First-principles data

Mg2CrRh5B2 (P4/mbm, no. 127) was studied in r2SCAN, where its electric field gradient V_zz at Mg equals -0.33 ×10²¹ V/m², its (V_xx − V_yy)/V_zz at the Mg site equals 0.32, its absolute value of the nuclear quadrupole coupling constant of magnesium equals 1.61 MHz, its highest zero-field quadrupole resonance frequency of the Mg nuclei equals 0.474 MHz, its electric field gradient V_zz at Cr equals -2.45 ×10²¹ V/m² and its (V_xx − V_yy)/V_zz at the Cr site equals 0.00.

Within r²SCAN+rVV10, ZnMnGa4Se8 (C2, no. 5) is found to have an average Bader charge of Zn of 0.81 e, an average Bader charge of Mn of 1.12 e, an average Bader charge of Ga of 1.07 e and an average Bader charge of Se of -0.78 e.